DFT results

ordered Ga₀.₆Al₀.₄P₀.₆Sb₀.₄(112̄0) surface (space group R3m), film thickness 8.1 Å
functional: DFT-LDA
ionization potential (IP): 5.16 eV